First-principles data

| Compound | Symmetry | Case | Method | Remark | Result |
|---|---|---|---|---|---|
| Ga-Zn-O in the amorphous phase (Ga:Zn at. ratio 1:5) | - | O atom (bonded to 4 Zn at 1.86 to 2.16 Å), pristine, quenched model 5 | r2SCAN with semicore states | such values missed their lab check; a learned potential made the glass | quadrupole coupling C_Q of ¹⁷O 3.20 MHz |
| alpha-alumina | - | iridium in an interstitial position, charge 0, spin 1/2, about C1 symmetry, nucleus: Al with 5 O at 1.80 to 2.02 Å, 2.4 Å from the atom with the most spin | hybrid DFT (HSE06) | this charge is never the stable one; the sign means little, as η is near 1 | quadrupole coupling eQVzz/h of ²⁷Al 6.98 MHz; field-gradient asymmetry η 0.93 |
| titanium silicon carbide (Ti3SiC2) | P63/mmc, no. 194 | beryllium in an interstitial position | RPBE on r2SCAN geometries | not checked against measurements | solution energy (against bulk Be) 0.40 eV |
| α-cristobalite SiO2(101) with 4.9 single silanols per nm² | - | band of the Mo-C stretch of CH2 bonded to C and Mo (one mode per cell) at the reacting site after the step O-MoCl4* + AlEt3 → O-MoEtCl3* + AlEt2Cl (earlier: MoCl5 binds at O-H and loses Cl as HCl), 1.6 nm² cell | r2SCAN+rVV10 | not checked against measurements; the product may have lower forms | infrared intensity (per cell, field normal to the surface) 3.9 km/mol |
| Ge-on-In substitutional defect near the amorphous HfO2/amorphous In3GaZn2O8 heterointerface | - | site in the amorphous In3GaZn2O8 film, 0.7 Å off interface 2, CN = 6 (O) | TASK | one site in one model; the same calculation in HSE06 missed its lab check | effective correlation energy U (charge 0) -1.12 eV |
| BN | F-43m | S on N's site next to a vacancy of B, in its lowest form at each charge | DFT (r2SCAN) | not checked against measurements | lowest principal value of the elastic dipole (positive if it expands the crystal) (charge -2, Fermi level at the valence band top) 11.3 eV; middle principal value of the elastic dipole (positive if it expands the crystal) (charge -2, Fermi level at the valence band top) 27.8 eV; highest principal value of the elastic dipole (positive if it expands the crystal) (charge -2, Fermi level at the valence band top) 27.8 eV |
| In-Ga-O in the amorphous phase (In:Ga at. ratio 2:1) | - | O atom (bonded to 4 In at 2.08 to 2.33 Å), pristine, quenched model 8 | r2SCAN with semicore states | such values missed their lab check; a learned potential made the glass | quadrupole coupling C_Q of ¹⁷O 3.05 MHz |
| Mo(NH3)I4* → Mo(NH2)I4* + H* on the Mo/N-terminated β-Mo2N(001) surface | - | - | harmonic transition-state theory on r2SCAN+rVV10//rev-vdW-DF2 | the same calculation in rev-vdW-DF2 missed its lab check on barriers; close to its periodic image, so may depend on the cell's size; may include the slab's own magnetism; only an estimate, as no saddle converged; a reactant or product has no intact minimum | log10 of the backward rate constant in s⁻¹ (300 °C, per site at unit coverages) -1.7 |
| conversion of adsorbed CH3OH to adsorbed CH3O plus adsorbed hydrogen on Ru(0001) covered beforehand by 2.9 TMM per nm² | - | 1.02 nm² cell, tmm: trimethylenemethane | optB88-vdW//rev-vdW-DF2 | the same calculation in rev-vdW-DF2 missed its lab check on clean surfaces' barriers | activation barrier from the adsorbed reactant 0.97 eV; reverse activation barrier from the separately adsorbed products 1.37 eV; energy of the transition state relative to the gas-phase reactant 0.63 eV |
| F-covered monoclinic ZrO2(-111), 18.0 F atoms/nm² | - | reaction Zr* + 4 F* + pyridine(g) → Zr vacancy + ZrF4(py)(g) (py = pyridine) at a top Zr atom (originally bonded to 6 F; already out on the surface, 6.4 Å from its lattice site), after surface restructuring, in a cell of 1.33 nm² | rev-vdW-DF2//r2SCAN+rVV10 | not checked against measurements; the surface has many rebuilt forms, and lower ones may exist; the surface is metastable, as it has a lower form | overall reaction energy per atom removed 1.01 eV |
| hydroxylated monoclinic ZrO2(001) surface (7.5 bridging OH/nm²) | - | C atom (in C2H3O2; bonded to 2 O and C) of reacted acetic acid (split into C2H3O2 (on Zr) and H (on O)), adsorption density 0.93 nm⁻² | HSE06 ΔSCF on r2SCAN+rVV10 geometries | not checked against measurements; other products may be lower; less sure, as electrons probably drifted into a level that the hole pulls down | core-level C 1s binding-energy shift (relative to C bonded to 2 O and C in gaseous AcOH) -1.73 eV |
| wurtzite gallium nitride | - | indium atom occupying a gallium lattice site next to a cadmium atom occupying a gallium lattice site, charge 0, spin 1/2, about Cs symmetry, nucleus: Ga with 4 N at 1.89 to 1.95 Å, 3.91 Å from the atom with the most spin, mean of 2 alike | hybrid DFT (HSE06) | the isotropic part lacks core polarization | isotropic ⁶⁹Ga hyperfine coupling a -25.6 MHz; axial ⁶⁹Ga hyperfine coupling b (A∥ = a + 2b) -0.44 MHz |
| Se vacancy with added 2 F near the interface of amorphous Al2O3 on monolayer WSe2 | - | at a depth of 1.6 Å in single-layer WSe2 from interface 1 | HSE06+D3(BJ) | one site in one model; the passivant doesn't stay bonded at the defect | net spin moment (charge state -2) 0.00 μB |
| amorphous In-Ga-Zn-O (In:Ga:Zn = 1:3:2) | - | In atom (bonded to 6 O; 3.52 Å from the defect) at interstitial H (charge +1; as a hydroxyl; nearest metals Ga at 2.5 Å, Ga at 2.5 Å, Ga at 3.3 Å, Zn at 3.4 Å and Ga at 3.5 Å) | DFT (r2SCAN) | not checked against measurements; a learned potential made the glass; without the cell's charged background, about 0.2 eV higher per unit of positive charge; with the core hole its sign may differ | initial-state In 1s binding-energy shift (relative to its element's mean in the defect-free film) 0.08 eV; initial-state In 1s binding-energy shift (relative to the same atom without the defect) -0.06 eV |
| monoclinic hafnium oxide | - | tungsten atom occupying a hafnium lattice site next to a tin atom occupying a hafnium lattice site, charge -2, spin 1, about C1 symmetry, nucleus: W with 7 O at 1.97 to 2.21 Å, part of the defect and with the most spin | hybrid DFT (HSE06) | transition-metal guests' couplings missed their lab check; much of the isotropic part may be the PAW potential's error; the PAW potential made test molecules' isotropic parts too large; the orbital term is left out, and may be large; the isotropic part lacks core polarization; in a test radical the isotropic part was over 25% off the all-electron value | isotropic ¹⁸³W hyperfine coupling a -179 MHz |
| Ta4N5 | I4/m | B trapped at a vacancy of Ta, B next to 3 N | DFT (r2SCAN) | - | shortest B-N distance 1.49 Å; distance of B from the nearest ideal Ta site (a vacated one) 1.00 Å |
| 2H-MoTe2 (P63/mmc) with Tc on 4.17% of the Mo sites (5.4×10²⁰ cm⁻³) | - | bulk layered crystal, periodic array of neutral dopants, at the undoped r2SCAN+rVV10 lattice, site symmetry mm2, no spin-orbit coupling | r2SCAN on r2SCAN+rVV10 geometries | not checked against measurements; another form is close in energy, and other methods may prefer it | share of the conduction band edge on Tc 8.6 %; spin splitting of the conduction band edge (minority minus majority) 0.024 eV |
| Ga3AlP4 | P-43m | Pt on Al's site, an ordered alloy | DD-RSH-CAM | spin-orbit coupling matters here, and is left out; less sure for a partly filled d or f shell; a lower state may be missing | transition level above valence band (-1/-2) 1.75 eV; transition level below conduction band (-1/-2) 0.62 eV |
| InAl3P4 | P-43m | La on In's site, an ordered alloy | DFT (r2SCAN) | - | unpaired electrons (charge +1) 1; unpaired electrons (charge 0) 0.0 |
| In-Zn-O in the amorphous phase (In:Zn at. ratio 1:5) | - | Zn atom (bonded to 3 O; to 4 O without the defect; 1.70 Å from the defect) at an O vacancy (charge 0; the missing O was bonded to 1 In and 3 Zn; nearest metals Zn at 1.7 Å, Zn at 1.7 Å, Zn at 1.7 Å, In at 2.5 Å and In at 3.4 Å) | DFT (r2SCAN) | such values missed their lab check; a learned potential made the glass | quadrupole coupling C_Q of ⁶⁷Zn 18.8 MHz; field-gradient asymmetry η 0.75 |
| Cl at an interstitial site in amorphous In-Ga-Zn oxide (In:Ga:Zn = 2:1:1 at. ratio) | - | charge -1, as a chloride ion, with Cl bonded to Zn at 2.30 Å, In at 2.74 Å, In at 2.85 Å | DFT (r2SCAN) | a learned potential made the glass | highest harmonic wavenumber of the defect's atoms, with the host held 253 cm-1; Bader charge of that Cl -0.67 e |
| polar orthorhombic (Pca21) HfO2 with N on 3.12% of the anion sites and compensating vacancies on 1.56% of the O sites | - | (001) film at -2% biaxial strain, Hf32O61N2 cell, uniform polarization reversal with the polar and spacer layers swapping roles | r2SCAN+rVV10 | this method missed its lab check; real films switch at far lower fields | intrinsic coercive field from the path's steepest slope (forward) 16.9 MV/cm; intrinsic coercive field from the path's steepest slope (backward) 13.0 MV/cm |
| Ti5Si3 | P63/mcm | B trapped at a vacancy of Ti, the lowest of the inequivalent Ti sites, B next to 1 Si and 8 Ti, one Si atom moved from its own site to a site of Ti, including the vacancy's formation, B taken from α-rhombohedral B, removed Ti referred to the pure element | RPBE on rescaled r2SCAN geometries | not checked against measurements; a site further from the vacancy may bind it more | solution energy (without zero-point energy) 2.65 eV |
| cubic cadmium telluride | - | copper atom occupying a cadmium lattice site, charge -1, atom: Te with 1 Cu at 2.61 Å and 3 Cd at 2.82 Å, 2.6 Å from the defect | PBEsol ΔSCF on r2SCAN geometries | such values missed their lab check, which had only other elements | core-level Te 3d binding-energy shift (relative to the perfect crystal) -0.36 eV |
| InGaZnO4 | P2/m | Mg on Zn's site next to N on O's site, with its cations ordered, on the O site with 2 Ga + 2 Zn neighbours at a mean 1.99 Å, net spin 2 μB at charge +3 and 1 μB at charge +2, in a metastable form at charge +3 | DFT (r2SCAN) | one charge is never the lowest (negative U); the pair isn't bound at some charges; one charge would lose its carrier to a band; such energies were too low in their lab check | vertical emission energy if radiative (electron capture at charge +3) 0.58 eV; vertical photoionization energy (hole release from charge +3) 1.21 eV |
| aluminum vacancy near the interface of (0001)-oriented Al0.25Ga0.75N with Al2O3 | - | d = 4.1 Å from interface 2 into Al0.25Ga0.75N, (000-1) N-face of Al0.25Ga0.75N abutting Al2O3, NN: 4 N | DFT (r2SCAN) | one site in one model; a metastable level in HSE06; the defect moves or rebonds away from this site; a broken-symmetry spin state; the same calculation in HSE06 missed its lab check | transition level above valence band of Al0.25Ga0.75N (+2/+1) 0.06 eV |
| H3PO4-induced splitting of Zn(OH)(H2O)2-SH (ZnS model cluster) at its Zn–S bond under aqueous conditions | - | pathway with the entering group first bound to the metal, at 1 M etchant with 3 more explicit waters | ωB97M-V/C-PCM//B3LYP-D4 | this method missed its lab check; the change with temperature is unreliable; the metal has fewer neighbors than in many solids, so may react far more easily than its film; the metal may hold too few waters; ωB97M-V's barriers on metals are below measured ones | log10 of the Eyring rate per bond in s⁻¹ (80 °C, 1 mol/L of etchant) 5.0; log10 of the Eyring rate per bond in s⁻¹ (160 °C, 1 mol/L of etchant) 6.4 |
| zinc-blende GaAs | F-43m | interstitial Fe, charge +2, spin 2, about C3v symmetry, nucleus: Fe with 4 As at 2.48 to 2.61 Å and 6 Ga at 2.86 to 3.00 Å, part of the defect and with the most spin | DD-PBE0 on HSE06 geometries | transition-metal guests' couplings missed their lab check; the orbital term is left out, and may be large | isotropic ⁵⁷Fe hyperfine coupling a -10.3 MHz; axial ⁵⁷Fe hyperfine coupling b (A∥ = a + 2b) -3.29 MHz |
| antiferroelectric lead zirconate | - | tantalum atom occupying a zirconium lattice site | DFT (r2SCAN) | the spin is unsure | unpaired electrons (charge +1) 0.0; unpaired electrons (charge -3) 0.0 |
| Si–N bond cleavage in the silicon nitride cluster model SiH(OH)2-NHSiH3 by two HF molecules in aqueous solution | - | 3 extra explicit H2O, [preassociated etchant] = 1 M, associative mechanism | ωB97M-V/SMD//B3LYP-D4 | this method missed its lab check; the change with temperature is unreliable; ωB97M-V's Si-N barriers are far below those from measured etch rates | Gibbs energy barrier at 80 °C (largest rise from the reactants or any minimum reached first) 56.6 kJ/mol; log10 of the Eyring rate per bond in s⁻¹ (80 °C, 1 mol/L of preassociated etchant) 4.5 |
| otherwise H-covered 4H-SiC(000-1) | - | reaction SiF4(g) → SiF3* + F* (dissociative adsorption) at two neighbouring top atoms (bare C and bare C), 0.98 nm² simulation cell | transition-state theory on rev-vdW-DF2//r2SCAN+rVV10 | r2SCAN+rVV10 missed its lab check on barriers; a barrierless path may exist; a lower path may exist; its electronic state is in doubt | log10 of the rate of crossing the barrier in s⁻¹ (from the gas at 1 Torr, per free site, 1100 °C) 2.2; log10 of the rate of crossing the barrier in s⁻¹ (from the gas at 1 Torr, per free site, 1350 °C) 2.4; log10 of the rate of crossing the barrier in s⁻¹ (from the gas at 1 Torr, per free site, 1600 °C) 2.5 |
| initially adsorbate-free p(2×2) asymmetric-dimer Si(100) slab with F added at an areal density of 13.5 nm⁻² | - | one impact of a neutral 5 eV F atom, normal incidence, aimed 0.1 Å from the highest Si atom, on a line passing 1.30 Å from an F 0.8 Å above the top and 1.50 Å from an F 0.6 Å above the top, slab at 0 K | r2SCAN molecular dynamics | the total energy wasn't well conserved; one trajectory, not a mean | kinetic energy of the atoms that stay (at the run's end, after 260 fs) 4.29 eV; gain in potential energy (at the run's end, after 260 fs) 0.32 eV; energy carried off by the damping that stands for the surrounding solid (at the run's end, after 260 fs) 0.55 eV |